{"compound": "InGaMgO4", "space_group": "R3m", "system": "-1.6% biaxial strain in the (0001) plane", "method": "optB88-vdW", "energy difference ΔE with respect to the unstrained lattice [meV/atom]": 4.706, "average in-plane stress (tensile positive) [GPa]": -4.314}
{"compound": "Ni5Ag3In4", "space_group": "P3m1, No. 156", "method": "PET-OMat-S (machine-learned potential)", "formation enthalpy [eV per atom]": 0.04}
{"compound": "Re3Si", "space_group": "Pm-3n, No. 223", "method": "DFT-HSE06", "formation enthalpy [eV per atom]": 0.22, "expt.": "Re3Si (phase not stated): formation enthalpy = -12.6 kcal/mol (298 K)"}
{"compound": "Pd2Zn3", "space_group": "P-3m1, No. 164", "method": "DFT-r2SCAN", "a-axis lattice constant [Å]": 4.224, "lattice parameter c [Å]": 5.149, "mass density [g/cm³]": 8.537, "avg. NN distance rNN [Å]": 2.533, "d_min(Zn–first shell) [Å]": 2.523, "maximum first-shell Zn–neighbour separation r_max [Å]": 3.040}